Simulation summary

formula; system; theory; remark; minimum segregation energy over all sites, relative to the most stable bulk W site (negative if bound) [eV]
N-doped Σ13 (510)[001] symmetric tilt grain boundary of bcc W; 1.3 solute atoms per nm²; DFT (PBEsol); the same calculation in r2SCAN missed its lab check; -2.56